Calculated properties

Task: estimate the DD-RSH-CAM with spin-orbit coupling result for germanium diarsenide in Pnma.
Answer: offset of the lowest direct gap above the band gap calculated with DD-RSH-CAM 0.32 eV

Q: What does DD-RSH-CAM with spin-orbit coupling give for HgAlS2 in C2/m?
A: The offset of the lowest direct gap above the band gap calculated with DD-RSH-CAM is 0.25 eV.

Q: What does DD-RSH-CAM with spin-orbit coupling give for Cd2SnSe4 in I-4?
A: The offset of the lowest direct gap above the band gap calculated with DD-RSH-CAM is 0.00 eV.

Task: estimate the DD-RSH-CAM with spin-orbit coupling result for antifluorite dirubidium telluride in Fm-3m.
Answer: offset of the lowest direct gap above the band gap calculated with DD-RSH-CAM 0.21 eV

Q: What does DD-RSH-CAM with spin-orbit coupling give for PbCdGeS4 in I-4?
A: The offset of the lowest direct gap above the band gap calculated with DD-RSH-CAM is 0.22 eV.

Q: What does DD-RSH-CAM with spin-orbit coupling give for SrBiO2Br in Cmcm?
A: The offset of the lowest direct gap above the band gap calculated with DD-RSH-CAM is 0.15 eV.

Task: estimate the DD-RSH-CAM result for KN3 in P4/mmm.
Answer: offset of the lowest direct gap above the band gap calculated with DD-RSH-CAM 0.00 eV

Q: What does DD-RSH-CAM with spin-orbit coupling give for Ga2GeSe2 in P3m1?
A: The offset of the lowest direct gap above the band gap calculated with DD-RSH-CAM is 0.00 eV.

Q: What does DD-RSH-CAM with spin-orbit coupling give for CsLiCl2 in P4/nmm?
A: The offset of the lowest direct gap above the band gap calculated with DD-RSH-CAM is 0.18 eV.

Task: estimate the DD-RSH-CAM with spin-orbit coupling result for In(SH)S in Pmn2_1.
Answer: offset of the lowest direct gap above the band gap calculated with DD-RSH-CAM 0.07 eV

Q: What does DD-RSH-CAM with spin-orbit coupling give for NaMgSb in F-43m?
A: The offset of the lowest direct gap above the band gap calculated with DD-RSH-CAM is 0.00 eV.

Q: What does DD-RSH-CAM with spin-orbit coupling give for K3Ag2Cl5 in Imm2?
A: The offset of the lowest direct gap above the band gap calculated with DD-RSH-CAM is 0.00 eV.